Simulation summary

Within DFT (r2SCAN), BaAlSn (P-6m2) is found to have a mean Bader effective charge QB of Ba of 1.21 e, a mean Bader effective charge QB of Al of 0.70 e and a mean Bader effective charge QB of Sn of -1.91 e.
Within DFT (r2SCAN), MoZn (I4/mmm) is found to have a mean Bader effective charge QB of Mo of 0.06 e and a mean Bader effective charge QB of Zn of -0.06 e.
LiBa₄CuO₄(CO₃)₂ (I4̄2m) was studied in DFT (r2SCAN), where its mean Bader effective charge QB of Li equals 0.92 e, its mean Bader effective charge QB of Ba equals 1.59 e, its mean Bader effective charge QB of Cu equals 1.15 e, its mean Bader effective charge QB of C equals 2.33 e and its mean Bader effective charge QB of O equals -1.31 e.
Within DFT (r2SCAN), PdCuAuIn (F4̄3m) is found to have a mean Bader effective charge QB of Pd of -0.34 e, a mean Bader effective charge QB of Cu of 0.15 e, a mean Bader effective charge QB of Au of -0.50 e and a mean Bader effective charge QB of In of 0.69 e.
In₄HfTe₄ (R3̄) was studied in r2SCAN+rVV10, where its mean Bader effective charge QB of In equals 0.47 e, its mean Bader effective charge QB of Hf equals 1.77 e and its mean Bader effective charge QB of Te equals -0.92 e.
Within DFT (r2SCAN), SrHCl (P4/nmm) is found to have a mean Bader effective charge QB of Sr of 1.57 e, a mean Bader effective charge QB of H of -0.73 e and a mean Bader effective charge QB of Cl of -0.84 e.
NbV2Mo2 (R-3m) was studied in DFT (r2SCAN), where its mean Bader effective charge QB of Nb equals 0.41 e, its mean Bader effective charge QB of V equals 0.53 e and its mean Bader effective charge QB of Mo equals -0.73 e.
Within r2SCAN+U+rVV10, Cs2RbVCl6 (Fm-3m) is found to have a mean Bader effective charge QB of Cs of 0.89 e, a mean Bader effective charge QB of Rb of 0.84 e, a mean Bader effective charge QB of V of 1.80 e and a mean Bader effective charge QB of Cl of -0.74 e.
NaSr₃Sb₂H (Immm) was studied in r2SCAN+rVV10, where its mean Bader effective charge QB of Na equals 0.80 e, its mean Bader effective charge QB of Sr equals 1.39 e, its mean Bader effective charge QB of Sb equals -2.08 e and its mean Bader effective charge QB of H equals -0.81 e.
Within r2SCAN+rVV10, BaCuCrTe₃ (Cmcm) is found to have a mean Bader effective charge QB of Ba of 1.37 e, a mean Bader effective charge QB of Cu of 0.17 e, a mean Bader effective charge QB of Cr of 1.04 e and a mean Bader effective charge QB of Te of -0.86 e.
ZrTiRh (Imma) was studied in DFT (r2SCAN), where its mean Bader effective charge QB of Zr equals 1.25 e, its mean Bader effective charge QB of Ti equals 0.75 e and its mean Bader effective charge QB of Rh equals -2.00 e.
Ca6Ir2In (Immm) was studied in DFT (r2SCAN), where its mean Bader effective charge QB of Ca equals 1.20 e, its mean Bader effective charge QB of Ir equals -2.64 e and its mean Bader effective charge QB of In equals -1.95 e.
D011 NiAl₃ was studied in DFT (r2SCAN), where its mean Bader effective charge QB of Ni equals -4.30 e and its mean Bader effective charge QB of Al equals 1.43 e.
La₂SnTe (C2/c) was studied in r2SCAN+rVV10, where its mean Bader effective charge QB of La equals 1.53 e, its mean Bader effective charge QB of Sn equals -1.72 e and its mean Bader effective charge QB of Te equals -1.34 e.
Within r2SCAN+U, Sr2CoReO6 (P21/c) is found to have a mean Bader effective charge QB of Sr of 1.64 e, a mean Bader effective charge QB of Co of 1.44 e, a mean Bader effective charge QB of Re of 2.81 e and a mean Bader effective charge QB of O of -1.25 e.
Ag2HgSnTe4 (I-42m) was studied in r2SCAN+rVV10, where its mean Bader effective charge QB of Ag equals 0.12 e, its mean Bader effective charge QB of Hg equals 0.18 e, its mean Bader effective charge QB of Sn equals 0.81 e and its mean Bader effective charge QB of Te equals -0.31 e.
Ni₂IrZn₈ (C2/m) was studied in DFT (r2SCAN), where its mean Bader effective charge QB of Ni equals -0.31 e, its mean Bader effective charge QB of Ir equals -1.09 e and its mean Bader effective charge QB of Zn equals 0.21 e.
Within r2SCAN+U, ilmenite-type MnVO₃ (P1̄) is found to have a mean Bader effective charge QB of Mn of 1.58 e, a mean Bader effective charge QB of V of 2.17 e and a mean Bader effective charge QB of O of -1.25 e.
Ba₅In₂Bi (I4/mcm) was studied in DFT (r2SCAN), where its mean Bader effective charge QB of Ba equals 1.05 e, its mean Bader effective charge QB of In equals -1.60 e and its mean Bader effective charge QB of Bi equals -1.99 e.
Within DFT (r2SCAN), CaBi2GaO6 (R3) is found to have a mean Bader effective charge QB of Ca of 1.57 e, a mean Bader effective charge QB of Bi of 2.01 e, a mean Bader effective charge QB of Ga of 1.98 e and a mean Bader effective charge QB of O of -1.26 e.
CoRu7 (P-6m2) was studied in DFT (r2SCAN), where its mean Bader effective charge QB of Co equals 0.19 e and its mean Bader effective charge QB of Ru equals -0.03 e.
Within r2SCAN+rVV10, C₈H₉NO₆ (Pc) is found to have a mean Bader effective charge QB of C of 0.71 e, a mean Bader effective charge QB of H of 0.35 e, a mean Bader effective charge QB of O of -1.24 e and a mean Bader effective charge QB of N of -1.37 e.
Within r2SCAN+rVV10, Bi2Sn4Se7 (C2/m) is found to have a mean Bader effective charge QB of Bi of 1.09 e, a mean Bader effective charge QB of Sn of 0.93 e and a mean Bader effective charge QB of Se of -0.84 e.
Within DFT (r2SCAN), KGe3TaO9 (P-6c2) is found to have a mean Bader effective charge QB of K of 0.91 e, a mean Bader effective charge QB of Ge of 2.53 e, a mean Bader effective charge QB of Ta of 3.13 e and a mean Bader effective charge QB of O of -1.29 e.
Mg3SnN (Pm-3m) was studied in DFT (r2SCAN), where its mean Bader effective charge QB of Mg equals 1.64 e, its mean Bader effective charge QB of Sn equals -2.41 e and its mean Bader effective charge QB of N equals -2.51 e.
MgNi₃ (R3̄m) was studied in DFT (r2SCAN), where its mean Bader effective charge QB of Mg equals 1.61 e and its mean Bader effective charge QB of Ni equals -0.54 e.
Within DFT (r2SCAN), Ba₅Al₅Si (P6̄m2) is found to have a mean Bader effective charge QB of Ba of 1.07 e, a mean Bader effective charge QB of Al of -0.65 e and a mean Bader effective charge QB of Si of -2.13 e.
FrYCdS₃ (Cmcm) was studied in r2SCAN+rVV10, where its mean Bader effective charge QB of Fr equals 0.83 e, its mean Bader effective charge QB of Y equals 2.04 e, its mean Bader effective charge QB of Cd equals 0.78 e and its mean Bader effective charge QB of S equals -1.22 e.
Zr₆PdAl₂ (P6̄2m) was studied in DFT (r2SCAN), where its mean Bader effective charge QB of Zr equals 0.83 e, its mean Bader effective charge QB of Pd equals -2.11 e and its mean Bader effective charge QB of Al equals -1.43 e.
La₂NiAuC (P4/mmm) was studied in DFT (r2SCAN), where its mean Bader effective charge QB of La equals 1.53 e, its mean Bader effective charge QB of Ni equals -0.18 e, its mean Bader effective charge QB of Au equals -1.41 e and its mean Bader effective charge QB of C equals -1.47 e.
Within r2SCAN+rVV10, CaLa₂N (R3̄m) is found to have a mean Bader effective charge QB of La of 0.88 e and a mean Bader effective charge QB of N of -1.83 e.
La2IrGe3 (Fmmm) was studied in DFT (r2SCAN), where its mean Bader effective charge QB of La equals 1.58 e, its mean Bader effective charge QB of Ir equals -1.38 e and its mean Bader effective charge QB of Ge equals -0.59 e.